Crystal & Symmetry & System & Functional & Remark & Result \\
\hline
NbRu2Fe & I4/mmm & - & DFT-HSE06 & doubtful: the average over energy may be far from the value at the Fermi level itself, and can even change the other way & DOS within ~0.4 eV of E$_F$ 0.181 states/eV per atom \\
AlPdZr & Imma & - & AM05 & doubtful: a missing or small moment may come from starting with too little spin, or none & DOS within ~0.4 eV of E$_F$ 0.976 states/eV per atom \\
Pt3Se8 & R-3 & - & DFT-HSE06 & - & DOS within ~0.4 eV of E$_F$ 0.298 states/eV per atom \\
WMo2O8 & P-3m1 & -3% biaxial strain in the (0001) plane & rVV10 & - & DOS within ~0.4 eV of E$_F$ 0.268 states/eV per atom; total energy per atom referenced to zero strain 12.05 meV per atom; avg. in-plane stress (+ = tension) -4.078 GPa \\